Computed values

crystal	space group	case	functional	remark	result
MoO2I2 adsorbed on Mo(321) precovered with 12.6 NH per nm²	-	1.11 nm² cell	r2SCAN+rVV10//rev-vdW-DF2	the same calculation in rev-vdW-DF2 missed its lab check on clean surfaces; it may split as it lands	adsorption energy (negative values indicate binding) -4.65 eV
beta-Ga2O3	-	Tc dopant on a Ga site, charge +1, spin 3/2, on the Ga site with 6 O at a mean 2.00 Å, about Cs symmetry, nucleus: O with 2 Ga at 1.86 to 1.99 Å and 1 Tc at 1.97 Å, 1.97 Å from the atom with the most spin, mean of 2 alike	PBEsol on HSE06 geometries	-	isotropic hyperfine interaction with the oxygen-17 nucleus -1.24 MHz; electron–nuclear dipolar coupling constant T for ¹⁷O (A∥ = A_iso + 2T) -3.92 MHz; ¹⁷O quadrupole coupling constant 4.59 MHz; Voronoi spin population of the atom 0.130 electrons
α-bismuth telluride	-	strontium atom occupying a bismuth lattice site (SrBi)	HSE06	-	shortest Sr–Te bond length, q = -1 3.27 Å; Sr displacement from the ideal lattice site, charge state -1 0.05 Å
copper dialuminide (CuAl₂)	I4/mcm, No. 140	unsupported (110) film with a thickness of 0.99 nm, made, 9 atomic layers, both faces Al-terminated and cut 1.35 Å above the next Al layer, with 4.9 Cl atoms/nm² adsorbed in an ordered layer on the top face, 300 K, current along [1-1-1]	PBEsol on rescaled r2SCAN geometries	not checked against measurements	ballistic-limit G/W 7.18 G₀/nm; Sharvin conductance per unit cross section G_Sh/A 0.561 ×10¹⁵ S/m²; (G_bal/A)/(G_bal/A)_bulk 0.571; relative conductivity σ/σ_bulk (constant-τ approximation, same τ for both) 0.376; ballistic conductance normalized to the clean-film value in the same crystallographic direction 0.579
a Si vacancy near the interface of SiO2 on relaxed Si0.25Ge0.75(001)	-	2.4 Å into the Si0.25Ge0.75 from interface 1, at a site bonded to 2 Ge + 2 Si, Fermi level at the VBM of Si0.25Ge0.75, against Si	HSE06	one site in one model; the defect moves or rebonds away from this site; its rebonding leaves an atom further out short of a bond; not converged with the cell's size; not checked against measurements	formation energy of the -3 charge state 4.62 eV; formation energy of the -4 charge state 5.52 eV
bare Al(111)	-	Cl atom (bonded to Si; one of 4 alike) of intact adsorbed Si2Cl6, coverage 0.91 per nm²	PBEsol ΔSCF on r2SCAN+rVV10 geometries	its lab check passed, but had no case like this; partly dissociated, with a bond stretched by over 18%; at best metastable, as a reacted form is lower; a charge-transfer final state, so the main line may lie higher	E_B(Cl 2p3/2) (E_F = 0, calibrated to one experimental line) 199.89 eV
bare Cu(111)	-	band of the bend of CH bonded to two C and Ru (mixed with the C-C stretch of CH bonded to two C and Ru; the 3rd highest in wavenumber of 6 such; 2 modes per cell) at the reacting site after the step RuCp2 → Ru(C5H5)* + C5H5*, 0.9 nm² cell	PBEsol	such values missed their lab check in r2SCAN+rVV10; the product may have lower forms	intensity-weighted mean harmonic frequency 1025 cm⁻¹
homogeneous gas reaction in which In(CH₃)₃ and SnCl₄ swap ligands to yield In(CH₃)₂Cl and Sn(CH₃)Cl₃	-	-	transition-state theory with Eckart tunneling on ωB97M-V//ωB97X-D3(BJ)	not checked against measurements	high-pressure-limit log₁₀(reaction efficiency per collision) at 100 °C -7.4; high-pressure-limit log₁₀(reaction efficiency per collision) at 200 °C -7.1; high-pressure-limit log₁₀(reaction efficiency per collision) at 300 °C -6.8; high-pressure-limit log₁₀(reaction efficiency per collision) at 400 °C -6.7
elementary step CH₃NHC* → CH₂NHC* + H* at the Co/Si-terminated (110) surface of CoSi₂	-	-	RPBE//rev-vdW-DF2	-	activation energy (E_a) relative to the adsorbed reactant state 1.48 eV
otherwise unpassivated GaN(10-10) surface	-	reaction Al(CH3)2* + H* → AlCH3* + CH4(g) (elimination from an adsorbed fragment; the group's CH3 leaves with the other site's H) at two bonded surface atoms (Ga-H and N-Al(CH3)2), 1.32 nm² cell	r2SCAN+rVV10	the surface rearranged as it relaxed	TS distance between the C and H atoms that become bonded 1.33 Å; R(Al-C) in the transition-state geometry, bond broken 2.19 Å; R(Ga-H) in the transition-state geometry, bond broken 1.96 Å; lower limit of the transition-state imaginary frequency 934 cm⁻¹
titanium trialuminide (TiAl₃)	I4/mmm, No. 139	V_Ti–Br complex, Br next to 3 Ti and 9 Al, one Al atom moved from its own site to a site of Ti, including the vacancy's formation, Br taken from Br2 gas, removed Ti referred to the pure element	r²SCAN	not checked against measurements	heat of solution without zero-point correction 3.84 eV; zero-point-corrected energy of solution ΔE_sol 3.86 eV
amorphous oxide with a metal composition of In:Ga:Zn = 2:1:3	-	O atom (neighbours Zn at 1.91 Å (which has 4 O), In at 2.06 Å (5 O), In at 2.14 Å (4 O); 3.15 Å from the defect) at an O vacancy (charge 0; the missing O was bonded to 1 In and 3 Zn; nearest metals In at 1.4 Å, Zn at 1.9 Å, Zn at 2.0 Å, Zn at 2.2 Å and Zn at 3.2 Å), 1 eV broadening, energy scale calibrated to ZnO's measured peak	r2SCAN with a full core hole	such values missed their lab check; a learned potential made the glass	O K-edge onset energy (σ = 0.25 Mb) 531.34 eV; O K-edge XAS centroid (528–548 eV) 538.26 eV; position of the 1st of 4 absorption peaks at the O K edge 533.1 eV; energy of the 2nd of 4 maxima in the oxygen K-edge X-ray absorption spectrum 536.7 eV; energy of the 3rd of 4 absorption maxima at the oxygen K edge 540.6 eV; E_peak (O K-edge XAS, peak 4 of 4) 544.4 eV
a shorted capacitor of polar (Pca21) Hf0.5Zr0.5O2 (001) between W(110) electrodes	-	8 cation planes thick, ordered alloy, bcc W strained to fit the film, abrupt single-domain model, polarization counted from cubic fluorite, with Hf in place of all the outermost cations at its top interface	RPBE on r2SCAN+rVV10 geometries	not checked against measurements	change in mean electron barrier of both interfaces on polarization reversal (P_up − P_down) -0.02 eV; areal energy difference ΔE/A (polarised up minus polarised down) 0.03 J m⁻²
bare (110) surface of GaSb	-	etch step *Ga + *SbH2 + HCl(g) → *Ga-Cl + SbH3(g) (HCl turning SbH2 into SbH3; once the site has reacted with 2 HCl), 1.58 nm² cell	r2SCAN+rVV10	the saddle covers only a later part of the step	dipole change Δμ per cell along the outward surface normal (TS minus starting surface) 0.10 e Å
GaAl₇N₈	Cm, No. 8	lithium atom occupying a gallium lattice site (LiGa), an ordered alloy	DD-RSH-CAM	-	300 K emission peak width (FWHM) for capture of a CBM electron by the -1 charge state 0.65 eV
interstitial F at the coincidence interface of B20 CoSi(001) with TiN(001)	-	one solute atom per 0.77 nm², matched at 4:9 surface cells, rotated by 0°, TiN strained by -2.4% and -2.4%	RPBE	the same calculation in r2SCAN missed its lab check; an idealized interface, with no sites tried inside the TiN; the interface was relaxed in a higher electronic state; the host has moments that may be an artifact	Rice-Wang change in cleavage work per impurity atom (negative when embrittling), impurity left on the TiN side of the cleaved interface -2.56 eV
bare Ge(100), with buckled dimers (p(2×2))	-	reaction SiH2(NEt2)2 → SiH2(NEt2)* + NEt2* (dissociative adsorption), 1.28 nm² cell	r2SCAN+rVV10	crowded by its periodic images	TS distance between the Si and Ge atoms that become bonded 2.51 Å; TS distance between the N and Ge atoms that become bonded 2.00 Å; R(Si-N) in the transition-state geometry, bond broken 2.26 Å; lower limit of the transition-state imaginary frequency 37 cm⁻¹
interstitial F at the coincidence interface of C54 TiSi2(001) with N-terminated wurtzite AlN(000-1)	-	one solute atom per 0.79 nm², matched at 4:9 surface cells, rotated by 0.1°, AlN strained by 2.5% and 1.9%, with a the shortest axis and c the longest	PBEsol	not checked against measurements; an idealized interface, with no sites tried inside the AlN	segregation energy of the most favorable segregation site, with respect to an interstitial site in bulk TiSi₂ (negative for binding) -3.34 eV
niobium (110) surface, bare before adsorption, with 3.3 × 10¹⁴ Br atoms/cm² adsorbed	-	0.92 nm² cell	r2SCAN+rVV10	from a provisional projection	⟨ICOHP⟩ of Br–Nb bonds, added Br bound to 3 Nb -2.02 eV; mean BO(Br–Nb) by ICOBI, added Br bonded to 3 Nb 0.32
free-standing rutile (P42/mnm) GeO₂(101) slab with 6 cation layers	-	2×1 cell, with 2 × (O added as a peroxide) on each face per 46 Å² cell	r2SCAN+rVV10	not checked against measurements; the k-mesh can miss a band edge	E_vac − E_CBM(bulk) averaged over both faces 6.62 eV
W	Im-3m	dissolved Hf	RPBE on r2SCAN geometries	the same calculation in r2SCAN missed its lab check on differences between solutes	activation energy for vacancy-mediated diffusion at equilibrium, referenced to the most stable site 4.84 eV
amorphous InGaZnO4 with 6.9 OH per nm²	-	surface Ga atom (bonded to 3 O, and to N of the adsorbate; 1.0 Å below the adsorbate-free surface's top heavy atom) beside the adsorbed product of the step O-H* + O-Zr(NMe2)3* → (O)2Zr(NMe2)2* + HNMe2 (earlier: Zr(NMe2)4 binds at O-H and loses NMe2 as HNMe2), coverage 0.86 per nm²	PBEsol ΔSCF on r2SCAN+rVV10 geometries	its lab check passed, but had no case like this; one small patch, and a learned potential made the glass; the surface is metastable, as it has a lower form; its calibration, in a metal, may not carry over; the product may have lower forms	Ga 2p3/2 binding energy (referenced to the vacuum level of the adsorbate-free surface, calibrated to one measured line) 1121.89 eV
indium gallium oxide (amorphous, 1 In per 1 Ga)	-	H atom (neighbours Ga at 1.54 Å (which has 3 O); nearest O at 2.29 and 2.57 Å) at an O vacancy with one H 3.7 Å away (charge -1; as H on metal; the missing O was bonded to 1 In and 2 Ga; the metals nearest to the vacant site are In at 1.5 Å, In at 2.0 Å, In at 2.4 Å, In at 3.3 Å and Ga at 3.3 Å)	LAK on r2SCAN geometries	such values missed their lab check, which had only other elements; a learned potential made the glass; it may ionize in a larger cell; metals trap two of the electrons, and in HSE06 such forms are almost never as stable as charge +1	²H C_Q 0.080 MHz; asymmetry parameter of the nuclear quadrupole interaction 0.09
the reaction SiCl3I* → SiCl2I* + Cl* on Ni/Si-terminated NiSi(010) (axes b < a < c)	-	-	r2SCAN+rVV10//rev-vdW-DF2	the same calculation in rev-vdW-DF2 missed its lab check; only an estimate, as no saddle converged	activation energy (E_a) relative to the adsorbed reactant state 0.19 eV; E_TS − E(gas-phase reactant) -0.49 eV